compound	case	functional	remark	result
amorphous InGaZnO4 (cooled at 3 K/ps)	H on metal at an O vacancy holding two H (charge +2)	HSE06 on r2SCAN geometries	such values missed their lab check, which had only other elements; a learned potential made the glass; some sites include a lasting rearrangement of the glass	unsigned quadrupolar coupling C_Q of the ²H nucleus, average of 7 sites 0.065 MHz; smallest absolute ²H quadrupole coupling constant C_Q among 7 sites 0.052 MHz; highest absolute value of C_Q(²H) across 7 sites 0.082 MHz; spread (1 s.d.) in the absolute value of the nuclear quadrupole coupling constant C_Q of ²H among 7 sites 0.012 MHz
rearranged form of amorphous SiO2 with F	one impact of a neutral 5 eV F atom, incident along the normal, aimed at a point 0.1 Å from the highest Si atom, on a line that passes 0.89 Å from F 0.8 Å above the top and 0.10 Å from Si 0.4 Å below the top, slab at 0 K, depths below the host's highest atom, negative above it	r2SCAN molecular dynamics	one trajectory, not a mean; a learned potential made the glass	instantaneous depth of the bombarding particle 1.3 fs into the trajectory -3.55 Å; instantaneous depth of the bombarding particle 10.1 fs into the trajectory -2.92 Å; instantaneous depth of the bombarding particle 19 fs into the trajectory -2.30 Å; instantaneous depth of the bombarding particle 24.8 fs into the trajectory -1.95 Å; instantaneous depth of the bombarding particle 32.3 fs into the trajectory -1.66 Å; instantaneous depth of the bombarding particle 47 fs into the trajectory -1.26 Å